B diffusion along the (10-13)[1-210] symmetric tilt grain boundary in hcp Ru; RPBE (remark: the same calculation in r2SCAN missed its lab check); ΔE_sub of B relative to the most stable B state there 2.01 eV; excess energy of B on an interstitial site over the most favorable B configuration there 0.00 eV